| Compound | Space group | Case | Method | Remark | Result |
|---|---|---|---|---|---|
| HfO$_{2}$($\bar{1}$11) (monoclinic, fluorinated, F coverage 18.3 nm⁻²) | - | N atom (bonded to 3 Si) of intact adsorbed trisilylamine, surface coverage 0.76 nm⁻² | r2SCAN ΔSCF on r2SCAN+rVV10 geometries | not checked against measurements; the surface is metastable, as it has a lower form; a bond of the surface opens | N 1s chemical shift referenced to the nitrogen atom bonded to 3 Si in the free SiH$_{3}$(NSi$_{2}$H$_{6}$) molecule -0.16 eV; initial-state term of ΔE$_{B}$(N 1s) relative to N attached to 3 Si in SiH$_{3}$(NSi$_{2}$H$_{6}$) gas 0.83 eV; final-state effect on the N 1s core-electron binding energy shift from N bonded to 3 Si in gaseous SiH$_{3}$(NSi$_{2}$H$_{6}$) -0.99 eV |
| α-cristobalite SiO$_{2}$(101) with a single-silanol density of 4.9 nm⁻² | - | band of the Si-O stretch of OH bonded to Si (the lower in wavenumber of 2 such; one mode per cell) at the reacting site after the step Zn-O-H* + Hf(NMe2)4 → Zn-O-Hf(NMe2)3* + HNMe2 (earlier: ZnMe2 binds at O-H and loses Me as CH4, then H2O replaces the grafted group's Me with OH, releasing CH4), computational cell 1.6 nm² in area | DFT-PBEsol | the product may have lower forms | average length of the bonds undergoing the stretching vibration 1.639 angstrom |
| nitrogen vacancy with added hydrogen near the interface of pseudomorphic Al$_{0.25}$Ga$_{0.75}$N on GaN(0001) | - | 1.0 Å into the Al0.25Ga0.75N from interface 1, the Ga face, (0001), of GaN against Al0.25Ga0.75N | HISS | one site in one model; not checked against measurements | binding energy of H relative to a free H atom (positive if bound), charge state +1 before and after binding 1.26 eV; binding energy of H relative to a free H atom (positive if bound), charge state 0 before and after binding 2.31 eV; BE w.r.t. free H atom (positive = bound, E$_{F}$ at GaN CB edge) 1.96 eV |
| N vacancy with added H and F near the interface of Si3N4 on the polar faces of GaN | - | depth 1.4 Å in the GaN, Ga-polar (0001) face against Si$_{3}$N$_{4}$, interface 1 | TASK | one site in one model; a metastable level in HSE06; the same calculation in HSE06 missed its lab check | thermodynamic charge transition level ε(+3/+2) referenced to the GaN valence band maximum 2.05 eV; thermodynamic charge transition level ε(+2/+1) referenced to the GaN valence band maximum 1.43 eV |
| clean platinum (111) surface | - | ordered monolayer of the phosphonic acid C8H19O3P (R-PO(OH)2 → RPO3* + H2, R = octyl), 1-molecule cell, 5 molecules/nm² | rev-vdW-DF2 | not checked against measurements | ΔE$_{rxn}$ per molecule (vs uncoated surface + gas, negative if favourable) -0.38 eV; area-normalised energy of reaction between the uncoated substrate and the vapour (negative when exothermic) -1.9 eV/nm²; bare-surface work function Φ$_{0}$ 5.98 eV |
| hydroxylated α-Al$_{2}$O$_{3}$(0001) surface with 5.1 terminal and 5.1 bridging OH groups per nm² | - | B atom (in BCl2; bonded to 2 Cl, and to 2 O of the surface) of reacted BCl3 (split into BCl2 (on O) and Cl (on Al)), surface coverage 0.73 nm⁻² | PBEsol ΔSCF on r2SCAN+rVV10 geometries | not checked against measurements; other products may be lower | B 1s chemical shift referenced to the boron atom bonded to 3 Cl in the free BCl$_{3}$ molecule -1.19 eV |
| C | Fd-3m | interstitial Zn, charge -1, 1 unpaired electron | r2SCAN + T-matrix | not checked against measurements; leaves out scattering by the defect's spin or reorientation | lowest phonon scattering resonance frequency (sharp or broad) from phase-shift analysis 6.9 THz |
| Bi atom dissolved interstitially in amorphous Cu$_{50}$Ta$_{50}$ | - | relaxed from the largest voids, site-averaged | DFT-r2SCAN | not checked against measurements; a learned potential made the glass | E$_{sol}$ vs. bulk Bi 1.74 eV |